According to HSE06, the Ta_{Hf}–Sc_{Hf} pair in ferroelectric orthorhombic HfO2 (charge +1, spin 1/2, about C1 symmetry, nucleus: Hf with 7 O at 2.03 to 2.26 Å, 2.24 Å from the atom with the most spin) (remark: the electron may be partly the host's own) has a Voronoi spin population of the atom of -0.010 electrons and a N_d↑ − N_d↓ in the atom's PAW sphere of -0.010 electrons.